DFT results

Task: estimate the HSE06 result for orthorhombic Rb3Li3Zn2CdS6 [F222].
Answer: mass per unit volume 3.452 g/cm^3, ⟨dNN⟩ 2.625 angstrom, lattice constant a 5.755 angstrom, unit-cell edge length b 13.78 angstrom, c lattice constant 17.29 angstrom and average distance between Cd and its 4 nearest neighbours 2.557 angstrom

Q: What does PBEsol give for orthorhombic Eu2Zn4SiGe3 [Amm2]?
A: The mass per unit volume is 7.289 g/cm^3, the ⟨dNN⟩ is 2.611 angstrom, the lattice constant a is 5.930 angstrom, the unit-cell edge length b is 5.935 angstrom, the c lattice constant is 10.51 angstrom and the average distance between Si and its 5 nearest neighbours is 2.464 angstrom.